cubic VRbBr₆ [F4̄3m], using the CsVBr₆ cell parameters; LDA+U; computed Eg^dir: 0.240 eV